compound & symmetry & case & method & remark & result \\
\hline
Ru solute at the Σ19 (116)/[1$\bar{1}$0] symmetrical tilt grain boundary of bcc Mo & - & one solute atom per 0.61 nm² & r²SCAN & this method missed its lab check & min E$_{seg}$ vs. substitutional solute in bulk Mo (E$_{seg}$ < 0: segregation favored) -1.17 eV \\
gaseous RhCl(OH) & - & name: chloro(hydroxo)rhodium & PBE0-D3(BJ)//ωB97X-D3(BJ) & not checked against measurements & IE_v 9.69 eV; adiabatic ionization energy 9.64 eV; EA_vert 2.35 eV; EA (adiabatic) 2.48 eV; anion vertical electron detachment energy (VEDE) 2.67 eV \\
amorphous mixed oxide of indium, gallium and zinc in the atomic proportions 5:1:6 & - & H atom (neighbours Zn at 1.66 Å (which has 3 O), Zn at 1.72 Å (3 O); nearest O at 2.71 and 2.72 Å) at interstitial H (charge -1; as H on metal; nearest metals Zn at 1.7 Å, Zn at 1.7 Å, Ga at 2.8 Å, Zn at 3.0 Å and In at 3.1 Å) & HSE06 on r2SCAN geometries & such values missed their lab check, which had only other elements; a learned potential made the glass; usually not the lowest form at this charge & C_Q(²H) 0.061 MHz; electric-field-gradient (EFG) asymmetry η 0.39 \\
bare ruthenium(0001) & - & full inhibitor layer of (dimethylamino)trimethylsilane (bound by SiMe3(NMe2) → SiC5H14N* + ½ H2), 1.57 nm² cell, 1.9 molecules per nm² & r2SCAN+rVV10 & this method missed its lab check on layers' densities and losses & mean reaction energy, ΔE$_{rxn}$, per molecule -1.43 eV; reaction energy of putting back the most weakly held molecule -1.24 eV \\
clean (110) surface of RuAl & - & surface Ru atom (bonded to 6 Al and 4 Ru, and to 2 C and Co of the adsorbate; 0.1 Å above the adsorbate-free surface's top heavy atom) beside reacted dicobalt hexacarbonyl tert-butylacetylene (split into C10H9Co2O4 (on Al and Ru), 2 × CO (on Ru) and H (on Ru)), coverage 1.00 per nm² & RPBE ΔSCF on r2SCAN+rVV10 geometries & its lab check passed, but had no case like this; other products may be lower & ΔE$_{B}$(Ru 3d5/2) relative to the substrate line 0.68 eV \\
Al(acac)I2 adspecies on the (110) surface of Al/Co-terminated CoAl & - & acac: acetylacetonate & detailed balance with unit sticking on optB88-vdW//rev-vdW-DF2 & the same calculation in rev-vdW-DF2 missed its lab check on binding energies; an adsorbate has partly split; some starts fell apart, so it may be short-lived & common logarithm of the desorption rate coefficient k$_{des}$ in s⁻¹ at 200 °C -15.5; common logarithm of the desorption rate coefficient k$_{des}$ in s⁻¹ at 300 °C -9.7; common logarithm of the desorption rate coefficient k$_{des}$ in s⁻¹ at 400 °C -5.6 \\
gaseous 1,2,4-triazole & - & N atom (bonded to 2 C), isolated molecule & HSE06 ΔSCF on r2SCAN+rVV10 geometries & - & N 1s core ionization energy (vacuum-level reference, calibrated using one measured peak) 405.05 eV; N 1s BE shift from N with 3 bonded H neighbors in NH$_{3}$ vapor -0.47 eV \\
a-InGaZnO$_{4}$ model prepared by cooling at 3 K/ps & - & O atom (bonded to 2 In, 1 Ga and 1 Zn; 3.64 Å from the defect) at an O vacancy holding two H (charge +2; as one H on metal and a hydroxyl; the missing O was bonded to 1 In, 1 Ga and 1 Zn; nearest metals In at 2.0 Å, Ga at 2.0 Å, Zn at 2.5 Å, Zn at 2.9 Å and Ga at 2.9 Å) & r²SCAN & such values missed their lab check; a learned potential made the glass; the sign means little, as η is near 1 & C_Q (e²qQ/h) of ¹⁷O -2.05 MHz; electric-field-gradient (EFG) asymmetry η 0.97 \\
the gas-phase dissociative electron attachment e⁻ + TaMeCl4 → TaCl4⁻ + CH3 & - & - & PBE0-D3(BJ)//ωB97X-D3(BJ) & not checked against measurements; a ground state's spin is unsure & thermochemical onset at 0 K 0.53 eV \\
amorphous indium gallium oxide with an atomic In:Ga ratio of 1:2 & - & O atom (bonded to 1 In and 2 Ga at 1.84 to 2.15 Å), defect-free, quenched sample 1 & r²SCAN & such values missed their lab check; a learned potential made the glass & C_Q (e²qQ/h) of ¹⁷O 4.97 MHz; electric-field-gradient (EFG) asymmetry η 0.84 \\
ScIrGe & Pnma, No. 62 & r2SCAN structure, axes b < a < c & r2SCAN + Boltzmann transport with a constant relaxation time & this method missed its lab check on Hall coefficients for a constant mean free path; the mean Hall coefficient's sign depends on the scattering that is assumed & ordinary Hall coefficient for B ∥ a and ω$_{cτ}$ ≪ 1 at 295 K (R$_{H}$ < 0 for electrons) 20.4 ×10⁻¹⁰ m³/C; low-field Hall coefficient R$_{0}$ for H ∥ b at T = 295 K 7.48 ×10⁻¹⁰ m³/C; low-field ordinary R$_{H}$ (295 K, H ∥ c) -8.37 ×10⁻¹⁰ m³/C; direction-averaged ordinary low-field Hall coefficient R$_{H}$ at 295 K (negative for electrons) 6.50 ×10⁻¹⁰ m³/C \\
α-quartz SiO2(0001) with 9.7 geminal silanols per nm² & - & C atom (bonded to 3 H and C; one of 2 alike) of intact adsorbed AlMe2(OiPr), coverage 0.70 per nm² & r2SCAN on r2SCAN+rVV10 geometries & - & ground-state partial charge on C from Bader analysis 0.00 e; Bader atomic charge q(C) in the core-hole final state, hole charge counted -1.11 e; adsorbate Bader electron gain in the core-hole state (overstates charge transfer) 0.06; max–min spread in initial-state C 1s chemical shifts among like atoms 0.13 eV \\